Within DFT (r2SCAN), a neutral In vacancy in Ni3InSnS2 in R-3m (28-atom cell) is found to have a density of states within about 0.4 eV of the Fermi level of 0.444 states/eV per atom.
Within r2SCAN+D3(BJ), a neutral S vacancy (site 2 of 6) in TaW2S6 in Cm (27-atom cell, from the pure elements) is found to have a defect formation energy of 3.53 eV.
Within PBEsol+D3, NaLiInGaS4 in I-4 (remark: doubtful: it includes the strain energy of another functional's geometry) is found to have an energy of mixing from Li2InGaS4 and Na2InGaS4 in the I-4 structure of 24.47 meV/atom.
Within DFT (PBEsol), Zn5Se2Te3 in Imm2 is found to have a transverse speed of sound in a polycrystal of 2.138 km/s and an elastic Debye temperature of 241.2 K.